First-principles data

| Formula | Symmetry | Method | Reflectance (450 nm) [%] | Reflectance (550 nm) [%] | Reflectance (633 nm) [%] | Reflectance (650 nm) [%] |
|---|---|---|---|---|---|---|
| Ni2RuTa | I4/mmm, No. 139 | DFT-r2SCAN | 61 | 57 | 56 | 57 |
| La2PdCu3 | Fmmm | DFT-r2SCAN | 49 | 43 | 53 | 59 |
| Cu2EuSi2 | I4/mmm, No. 139 | DFT-r2SCAN | 38 | 43 | 46 | 45 |
| BaRhSn5 | P4/mmm | DFT-r2SCAN | 62 | 63 | 62 | 62 |
| In5NiSr | P4/mmm, No. 123 | DFT-r2SCAN | 70 | 71 | 70 | 69 |
| Mg5Zn2In4 | Pbam | DFT-r2SCAN | 83 | 80 | 85 | 86 |
| Au2La2Zn | P4/mbm, No. 127 | DFT-r2SCAN | 37 | 51 | 61 | 62 |
| Ti2PdPt | Cmmm | DFT-r2SCAN | 48 | 53 | 58 | 59 |
| CaGa5Pd2 | Immm, No. 71 | DFT-r2SCAN | 63 | 69 | 69 | 69 |
| HfTa3C4 | Pm-3m | DFT-r2SCAN | 26 | 40 | 61 | 64 |
| Ca2Cu2InPt5 | P4/mbm, No. 127 | DFT-r2SCAN | 54 | 56 | 58 | 58 |
| Ti4MnIr | P4/mmm | DFT-r2SCAN | 52 | 59 | 57 | 57 |